Computed values

Crystal	System	Functional	Remark	Reaction energy of the ligand's uptake [eV]
fluorinated m-HfO2(-111), F areal density 18.3 × 10¹⁴ cm⁻²	reaction Hf(py)* + pyridine(g) → Hf(py)2* (py = pyridine) at a top Hf atom (originally bonded to 6 F; already out on the surface, 6.3 Å from its lattice site), on a reconstructed surface, cell area 1.31 nm²	r²SCAN+rVV10	not checked against measurements; crowded by its periodic images; the surface has many rebuilt forms, and lower ones may exist; the surface is metastable, as it has a lower form	-1.80